MS0 predicts that In3P2As (No. 44) has a conduction-band effective mass of 0.05 m_0.

HSE06 gives NaPS (No. 11) a conduction-band effective mass of 0.35 m_0.

r²SCAN+rVV10 gives AlInBeSe2S2 (No. 5) a conduction-band effective mass of 0.25 m_0.

PBEsol gives CdCsSbCl6 (No. 149) (remark: doubtful) a conduction-band effective mass of 1.17 m_0.

r²SCAN+rVV10 gives GaBa2O3Cl (No. 129) a conduction-band effective mass of 0.39 m_0.

r²SCAN+rVV10 predicts that Sn2Ge3Si3 (No. 8) has a conduction-band effective mass of 0.24 m_0.

r2SCAN predicts that ScYCO (No. 186) has a conduction-band effective mass of 0.82 m_0.

vdW-DF-cx gives Ca2VO3 (Immm) (remark: doubtful) a conduction-band effective mass of 1.09 m_0.

r2SCAN predicts that Pb2Zn3Se3Te2 (R3m) has a conduction-band effective mass of 0.61 m_0.

TASK gives HgLiRbSe2 (No. 119) a conduction-band effective mass of 0.26 m_0.

PBEsol gives SrCaC2O6 (R-3) a conduction-band effective mass of 1.62 m_0.

TASK gives InAgAt4 (No. 82) a conduction-band effective mass of 0.49 m_0.

r2SCAN predicts that Mg3ZnSeTe2S (No. 6) has a conduction-band effective mass of 0.21 m_0.

r2SCAN gives InAl4P4As (R3m) a conduction-band effective mass of 0.34 m_0.

PBEsol predicts that RbLiCu2Br4 (I222) has a conduction-band effective mass of 0.54 m_0.

MS-B86bl gives LaRbKSbSe4 (No. 10) (remark: doubtful) a conduction-band effective mass of 0.31 m_0.

MS0 gives Ca3SrGe2O8 (No. 6) a conduction-band effective mass of 0.40 m_0.

PBEsol predicts that LiCa2SbO (P4/mmm) (remark: doubtful: the gap is so narrow that the bands may be inverted) has a conduction-band effective mass of 0.08 m_0.

PBEsol predicts that RhZrLiGe (No. 216) (remark: doubtful) has a conduction-band effective mass of 5.28 m_0.

TPSS gives Cs2AsCl5 (No. 107) (remark: doubtful) a conduction-band effective mass of 2.39 m_0.

optPBE-vdW gives Pb2AlNbO6 (I4/m) a conduction-band effective mass of 0.64 m_0.

LDA predicts that AuKO (No. 139) (remark: doubtful) has a conduction-band effective mass of 0.39 m_0.

r2SCAN gives Ba2NI (No. 166) a conduction-band effective mass of 0.55 m_0.

AK13 predicts that BiCdBaF (No. 129) has a conduction-band effective mass of 0.21 m_0.

BEEF-vdW predicts that Ge2SO3 (No. 8) has a conduction-band effective mass of 0.36 m_0.

BEEF-vdW predicts that Ti2HgI2Br2 (C2/m) (remark: doubtful: it relaxed to a cell whose proportions differ from the given one's by over 8%) has a conduction-band effective mass of 1.54 m_0.

LDA gives AlInCu2SeS3 (No. 1) a conduction-band effective mass of 0.11 m_0.

HSE06 gives Al3P2N (No. 115) a conduction-band effective mass of 0.34 m_0.

SCAN+rVV10 predicts that Hg2SeS (No. 1) has a conduction-band effective mass of 0.79 m_0.

OFR2 predicts that SnCdPb2Te4 (No. 160) (remark: doubtful: the gap is so narrow that the bands may be inverted) has a conduction-band effective mass of 0.17 m_0.

PBEsol gives InCd2LiSe4 (No. 121) a conduction-band effective mass of 0.13 m_0.

M11-L gives KRbAs2F8 (No. 5) a conduction-band effective mass of 1.72 m_0.